Calculated properties

| Crystal | System | Method | Remark | Maximum possible log10 k∞ at 200 °C, k∞ in s⁻¹ | Maximum possible log10 k∞ at 300 °C, k∞ in s⁻¹ | Maximum possible log10 k∞ at 400 °C, k∞ in s⁻¹ |
|---|---|---|---|---|---|---|
| the gas-phase reaction PdBr2 → PdBr + Br | - | a collision-limit estimate on PBE0-D3(BJ) | not checked against measurements; a ground state's spin is unsure | -4.3 | -0.8 | 1.7 |
| gas-phase reaction SeH(hmds) → SeH + hmds | hmds: bis(trimethylsilyl)amido | a collision-limit estimate on ωB97M-V//PBE0-D3(BJ) | not checked against measurements | -8.8 | -4.1 | -0.7 |
| gas-phase reaction SiPh(OMe)3 → SiPh(OMe)2 + OMe | - | a collision-limit estimate on CCSD(T)//PBE0-D3(BJ) | not checked against measurements | -37.9 | -28.0 | -20.9 |
| the gas-phase reaction SbMe2(OMe) → SbMe2 + OMe | - | a collision-limit estimate on CCSD(T)//PBE0-D3(BJ) | not checked against measurements | -14.2 | -8.6 | -4.6 |